Calculated properties

r2SCAN+rVV10 shifted to the HSE06 gap run on Na2MgUSe4 (P2/m) finished: 589 nm refractive index for polarization 36° off the c-axis = 2.25, RI at 589 nm (vibration direction 17° from a) = 2.42, refractive index along the b axis at 589 nm = 2.53
r2SCAN+rVV10 run on C7H11Cl3O (P-1) finished: CBM effective mass = 6.80 m₀
r2SCAN+rVV10 run on C4H7I2NS2 (Cc) finished: computed energy gap = 2.51 eV
r2SCAN shifted to the HSE06 gap+SOC run on Li3PoO3(OH) (P21/m) finished: long-wavelength limit of the optical refractive index n∞ = 1.88, high-frequency dielectric constant = 3.54, refractive index at 589 nm = 1.93, static electronic birefringence = 0.084, birefringence at 589 nm = 0.097, V-number = 25